{"compound": "hexagonal As2P3Pd9Sr", "space_group": "P63/mmc", "method": "r2SCAN meta-GGA", "mean atomic volume [Å^3/atom]": 18}
{"compound": "rock salt SbTb", "method": "r2SCAN meta-GGA", "mass density [g/cm3]": 7.77, "ΔE vs. competing phases [meV atom⁻¹]": -303, "DOS at EF [per eV per atom]": 0.11}
{"compound": "orthorhombic Ca3Ge3Rh2", "space_group": "Cmcm", "method": "GGA-PBEsol", "mass density [g/cm3]": 5.58, "DOS at EF [per eV per atom]": 0.47}
{"compound": "LaAuPb5", "space_group": "P4/mmm", "method": "r2SCAN meta-GGA", "magnetic moment per atom [Bohr magnetons per atom]": 0.0}
{"compound": "AgS2", "space_group": "Cc", "method": "r2SCAN meta-GGA", "magnetic moment per atom [Bohr magnetons per atom]": 0.0}
{"compound": "rhombohedral ordered CaSe0.5S0.5", "space_group": "R-3m", "method": "HSE06 hybrid DFT", "calculated Eg (direct) [eV]": 3.97, "mass density [g/cm3]": 3.22, "ΔE vs. competing phases [meV atom⁻¹]": 8}
{"compound": "orthorhombic FNTi", "space_group": "Pbcm", "method": "r2SCAN meta-GGA", "magnetic moment per atom [Bohr magnetons per atom]": 0.0}
{"compound": "orthorhombic AsCs2KO4", "space_group": "Imm2", "method": "GW (G₀W₀@r2SCAN)", "calculated band gap [eV]": 5.8}
{"compound": "tetragonal CeN6Sr2Ta2", "space_group": "I4/mmm", "method": "r2SCAN meta-GGA", "remark": "without LO-TO splitting", "highest optical phonon frequency at Γ [1/cm]": 850}
{"compound": "monoclinic ClIPd", "space_group": "P21/c", "method": "r2SCAN+rVV10", "enthalpy of formation [eV per atom]": -0.5}
{"compound": "K2NaSi3B2O10Cl", "space_group": "P1", "method": "r2SCAN meta-GGA", "mean atomic volume [Å^3/atom]": 14}
{"compound": "tetragonal SbTeY", "space_group": "P4/nmm", "method": "r2SCAN+rVV10", "solar absorptivity of a planar surface [%]": 51, "plasmonic figure of merit −ε′/ε″ at 800 nm": 0.30}
{"compound": "Ti2AlSb3", "space_group": "P-4m2", "method": "PBEsol with the coupling to phonons", "Sommerfeld constant γ [mJ/(mol K²)]": 8.35}
{"compound": "YNiO3", "space_group": "R-3", "method": "r2SCAN+U", "calculated band gap [eV]": 0.3}
{"compound": "CsTaO(OH)4", "space_group": "Imm2", "method": "HSE06 hybrid DFT", "calculated Eg (direct) [eV]": 5.62, "calculated band gap in the presence of spin-orbit coupling [eV]": 5.51}
{"compound": "ZnBeB2O5", "space_group": "P21/c", "system": "temperature: 300", "method": "Boltzmann equation in r2SCAN", "average κL at 300 K (BTE, r2SCAN) [W/(m·K)]": 6.27, "lattice thermal conductivity along the least conductive direction at 300 K (r2SCAN) [W/(m·K)]": 3.75, "κph anisotropy (most conductive over least conductive direction) at T = 300 K in r2SCAN": 2.2, "mode-averaged phonon linewidth normalized by frequency at 300 K with the r2SCAN meta-GGA [%]": 1.5, "Wigner coherence term as a fraction of the total lattice thermal conductivity at 300 K (r2SCAN, Boltzmann transport) [%]": 7}
{"compound": "rhombohedral GaH6La", "space_group": "R-3", "system": "temperature: 300, bands: hse06, carriers: holes, doping: 19", "method": "AMSET without the carriers' screening of phonons (r2SCAN's bands fitted to HSE06's, with spin-orbit coupling)", "Fröhlich scattering fraction for holes in the impurity-free crystal at 300 K [%]": 80, "1/τ_POP (holes, pure crystal, 300 K) [per ps]": 16.0, "S (AMSET, p = 10¹⁹ cm⁻³, T = 300 K) [μV/K]": 358}
{"compound": "CuAuS", "space_group": "Cmcm", "method": "HSE06 hybrid DFT", "remark": "without LO-TO splitting", "highest optical phonon frequency at Γ [1/cm]": 363}
{"compound": "BaZnB2O5", "space_group": "C2", "method": "r2SCAN+rVV10", "remark": "without LO-TO splitting", "highest optical phonon frequency at Γ [1/cm]": 1351}
{"compound": "tetragonal F3MgNa", "space_group": "P4/mbm", "system": "element: Na", "method": "a learned potential, harmonic, on a structure that the potential relaxed and DFT didn't", "minimum optical mode frequency at Γ from a machine-learning force field (MLFF, imaginary modes negative) [1/cm]": 43, "ML-potential frequency of the top Gamma-point phonon excluding the LO shift [1/cm]": 558, "phonon ω_min over cell-doubling q (ML potential, < 0 if imaginary) [1/cm]": -106, "imaginary soft-mode frequency from an ML potential (most negative value, 0 if none) [1/cm]": -106, "highest phonon frequency from a machine-learned interatomic potential [1/cm]": 649}
{"compound": "trigonal BeCa2Si3", "space_group": "P3m1", "method": "r2SCAN meta-GGA", "enthalpy of formation [eV per atom]": -0.4}
{"compound": "tetragonal CaHf2Hg2Ta", "space_group": "P4/mmm", "method": "GGA-PBEsol", "Allen–Dynes logarithmic average frequency [meV]": 8.7, "clean-limit London penetration depth [nm]": 61, "coherence length ξ of the defect-free superconductor [nm]": 160, "relative width of the superconducting gap distribution on the Fermi surface [%]": 54, "λ⟨ω²⟩ [meV²]": 80}
{"compound": "monoclinic Cs2Te5Zn2", "space_group": "C2/m", "method": "GGA-PBEsol", "mass density [g/cm3]": 5.34}
{"compound": "tetragonal Cd2HgPd3", "space_group": "P4/mmm", "method": "GGA-PBEsol", "magnetic moment per atom [Bohr magnetons per atom]": 0.0}
{"compound": "ZnBPO5", "space_group": "P1", "method": "a learned potential, on a structure that the potential relaxed and DFT didn't", "volume after relaxation with a machine-learning interatomic potential instead of DFT [Å^3/atom]": 12.52, "formation energy from a machine-learning potential on its own relaxed structure without DFT relaxation [eV per atom]": -2.390, "ΔE_MLIP vs. competing phases (MLIP-relaxed, not DFT-relaxed) [meV atom⁻¹]": 82}
{"compound": "CsGeBr2Cl", "space_group": "Cmc21", "method": "r2SCAN+rVV10", "mean atomic volume [Å^3/atom]": 34}
{"compound": "tetragonal Ge2InY2", "space_group": "P4/mbm", "method": "r2SCAN, for the best-conducting or the mean polarisation", "first plasmon energy Ep (best-conducting or mean polarisation) [eV]": 14.53}
{"compound": "BaCu2", "space_group": "P6/mmm", "method": "r2SCAN meta-GGA", "enthalpy of formation [eV per atom]": 0.0}
{"compound": "cubic LaMgZn2", "space_group": "Fm-3m", "method": "r2SCAN meta-GGA", "frequency of the highest optical mode at q = 0 neglecting LO–TO splitting [1/cm]": 195, "lowest optical phonon frequency [1/cm]": 108, "frequency of La vibrating in phase with its periodic images [1/cm]": 119}
{"compound": "rhombohedral InNaS4Zn2", "space_group": "R-3m", "method": "r2SCAN meta-GGA", "calculated Eg (direct) [eV]": 2.63}
{"compound": "Cs2BrClF8", "space_group": "Immm", "method": "r2SCAN meta-GGA", "mean atomic volume [Å^3/atom]": 19}
{"compound": "orthorhombic Ge2Na3O7Sc", "space_group": "Pnma", "method": "r2SCAN meta-GGA", "enthalpy of formation [eV per atom]": -2.3}